First-principles data

We ran r2SCAN on the (110) face of Au3AsS4 (space group I-42m) (remark: perhaps lowered by a distortion) and found that its surface energy is 0.0 J/m². We ran r2SCAN+rVV10 on Sc3MgAl (space group Cmcm) and found that its bulk modulus is 65 GPa. When the (101) surface of Ba2MgF6 (space group I4/mmm) is calculated with r2SCAN, the surface energy is 0.6 J/m². We ran HSE06 on Ti3SnO8 (space group P2/m) and found that its energy of formation is -2.8 eV per atom. When La8Ga7MoO24 (space group P-1) is calculated with HSE06, the calculated band gap is 3.1 eV. We ran r2SCAN+rVV10 on ZrAu (space group P4/mmm) and found that its density is 12.35 g/cm³, its energy above competing phases is 74 meV/atom, its cohesive energy is 5.42 eV/atom and its states at Fermi level is 0.85 per eV per atom. When the silver interstitial in HgCd2Te3 (space group Cc) is calculated with the study of a defect (r2SCAN+rVV10, against HSE06's band edges), the defect's formation energy in mid-gap, under the growth that favours it is 0.52 eV and the interstitial's formation energy in mid-gap, from its element is 0.52 eV. Experiment gives Zr (P6/mmm) a density of 6.59 g/cm³ (ω). Experiment gives Zr (P63/mmc) a cohesive energy of 6.34 eV per atom (sublimation enthalpy). We ran r2SCAN on omega-phase Zr and found that its density is 6.55 g/cm³, its energy above competing phases is 0 meV/atom, its cohesive energy is 5.69 eV/atom and its states at Fermi level is 0.87 per eV per atom. When Na3Mn2SbO6 (space group C2/m) is calculated with r2SCAN, the bulk modulus is 102 GPa. When the (110) face of HfIn (space group P4/mmm) is calculated with r2SCAN+rVV10, the work function is 4.0 eV. We ran HSE06 on Gd3Si2O8Br (space group Ima2) and found that its calculated least direct gap is 5.67 eV. We ran r2SCAN on Sc6CN2 (space group C2/m) and found that its net moment is 0.0 μB per atom. When Sr4Zr3O10 (space group Pbca) is calculated with G0W0 with spin-orbit coupling, the calculated band gap is 5.9 eV. When LiAg3Au3 (space group P63/m) is calculated with r2SCAN, the bulk modulus is 104 GPa. In experiments on CuAlS2 (I-42d), the band gap is 3.49 eV (chalcopyrite) and the density is 3.47 g/cm³ (chalcopyrite). When chalcopyrite CuAlS2 is calculated with HSE06+D3, the calculated least direct gap is 3.13 eV, the density is 3.58 g/cm³ and the energy above competing phases is -50 meV/atom. When BiIn4Te3 (space group I4/mmm) is calculated with r2SCAN+rVV10, the density is 7.33 g/cm³, the energy above competing phases is 27 meV/atom, the cohesive energy is 2.87 eV/atom and the states at Fermi level is 0.35 per eV per atom.